Calculated properties

According to r²SCAN, SnRhAuS₃ (space group Cmcm, no. 63) has a formation energy per atom of -0.41 eV atom⁻¹.

According to r²SCAN+rVV10, Sn₃AuTe₄ (space group R3m, no. 160) has a formation energy per atom of -0.19 eV atom⁻¹.

According to r²SCAN, Ag₄PdCa₅ (space group P4/mmm, no. 123) has a formation energy per atom of -0.36 eV atom⁻¹.

At the r²SCAN level, Ti₂ZrC₃ (space group P3̄m1, no. 164) shows a formation energy per atom of -0.93 eV atom⁻¹.

At the r²SCAN level, GaPd₅P (space group P4/mmm, no. 123) shows a formation energy per atom of -0.58 eV atom⁻¹.

At the r²SCAN level, Sr5CaMg4 (space group P4/mmm) shows a formation energy per atom of -0.03 eV atom⁻¹.

At the r²SCAN level, IrPrGe (space group Pnma, no. 62) shows a formation energy per atom of -0.86 eV atom⁻¹.

At the r²SCAN level, Sc₃NS₂ (space group P3̄m1, no. 164) shows a formation energy per atom of -2.06 eV atom⁻¹.

At the r²SCAN level, In₈ZnAg₃ (space group Pm3̄m, no. 221) shows a formation energy per atom of -0.05 eV atom⁻¹.

According to r²SCAN, RbTh₂P₃O₁₂ (space group C2/c, no. 15) has a formation energy per atom of -3.14 eV atom⁻¹.

According to r²SCAN, PtNb₂Ti₃ (space group Cmmm, no. 65) has a formation energy per atom of -0.37 eV atom⁻¹.

At the r²SCAN+rVV10 level, ICl₃ (iodine(III) chloride) (space group P1̄, no. 2) shows a formation energy per atom of -0.35 eV atom⁻¹. In the lab, it shows a formation enthalpy of -88.5 kJ/mol (298 K).

At the r²SCAN+U+rVV10 level, VNpKBr₆ (space group P3̄1c, no. 163) shows a formation energy per atom of -1.67 eV atom⁻¹.

At the r²SCAN level, Ru₅Ti₂B₄ (space group Pbam, no. 55) shows a formation energy per atom of -0.60 eV atom⁻¹.

At the r²SCAN+U level, CuTiP₂O₈ (space group P1, no. 1) shows a formation energy per atom of -2.41 eV atom⁻¹.

According to r²SCAN+rVV10, ZrTeS (space group C2/m) has a formation energy per atom of -1.42 eV atom⁻¹.

At the r²SCAN level, Hf₂S (dihafnium sulfide) (space group P3̄m1, no. 164) shows a formation energy per atom of -1.14 eV atom⁻¹.

According to r²SCAN+U, FeLuSr₃O₆ (space group R3̄c, no. 167) has a formation energy per atom of -2.99 eV atom⁻¹.

At the r²SCAN level, Sn₂Zr₈Sb (space group C2/m, no. 12) shows a formation energy per atom of -0.41 eV atom⁻¹.

According to r²SCAN+rVV10, ReCs₂O₂Cl₄ (space group I4/mmm, no. 139) has a formation energy per atom of -1.76 eV atom⁻¹.

At the r²SCAN+U+rVV10 level, MoNaCsBr₆ (space group P312, no. 149) shows a formation energy per atom of -1.19 eV atom⁻¹.

According to r²SCAN, Ni13Ga9 (space group C2/m) has a formation energy per atom of -0.38 eV atom⁻¹.

At the r²SCAN level, CoCu₂Te₃ (space group C2/m, no. 12) shows a formation energy per atom of -0.04 eV atom⁻¹.

According to r²SCAN+rVV10, C12H16N2O5S (space group P-1) has a formation energy per atom of -0.37 eV atom⁻¹.

At the r²SCAN level, Mg3Ni2CuIn3 (space group P-62m) shows a formation energy per atom of -0.10 eV atom⁻¹.

At the r²SCAN level, TaUKO₆ (space group Imma, no. 74) shows a formation energy per atom of -3.03 eV atom⁻¹.

According to r²SCAN+U, V₅CaO₇ (space group P2₁/m, no. 11) has a formation energy per atom of -2.48 eV atom⁻¹.

According to r²SCAN+U+rVV10, V₂OF₇ (space group Cm, no. 8) has a formation energy per atom of -2.77 eV atom⁻¹.

According to r²SCAN+rVV10, RbAgZrSe2S (space group P21/m) has a formation energy per atom of -1.34 eV atom⁻¹.

At the r²SCAN level, PuLiO₃ (space group Pnma, no. 62) shows a formation energy per atom of -2.77 eV atom⁻¹.

At the r²SCAN level, Np₂FrO₆ (space group P1̄, no. 2) shows a formation energy per atom of -3.03 eV atom⁻¹.

At the r²SCAN level, Rh₃MnSr₂Sb₄ (space group P4̄m2, no. 115) shows a formation energy per atom of -0.73 eV atom⁻¹.